First-principles data

Q: What does r²SCAN ΔSCF on r²SCAN+rVV10 geometries give for a surface Zn atom (bonded to 4 O; 1.3 Å below the adsorbate-free surface's top heavy atom) beside the adsorbed product of the step OH* + N2H4 → NHNH2* + H2O on hydroxylated wurtzite ZnO(0001), with 5.6 bridging OH per nm² (coverage 0.92 per nm²) (remark: the slab has an unscreened polarization field; the slab's own field lowers the top's lines by roughly 0.2 eV against the substrate's; the product may have lower forms)?
A: The core-level Zn 2p3/2 binding-energy shift (relative to the substrate's own line) is 0.70 eV and the initial-state part of the Zn 2p3/2 shift (relative to the substrate's own line) is 0.50 eV.